Simulation summary

- CoSi2 [Fm-3m], (111) cleavage through a layer of substitutional Se on Si sites, fluorite-type structure, 2.05 Se per nm² (1 per 4 primitive surface cells), charge-neutral cell, cleaved between atomic planes 1.53 Å apart, Si-terminated on both sides: PBEsol on rescaled r2SCAN geometries (remark: not checked against measurements) W_sep(with Se) − W_sep(pure) per Se atom for rigid cleavage -1.95 eV, rigid-block cohesive strength estimated at the separation of maximum traction in r2SCAN 24.9 GPa, relative shift of the maximum traction from the pure-crystal value, estimated at the opening of maximum traction in r2SCAN -14.5 %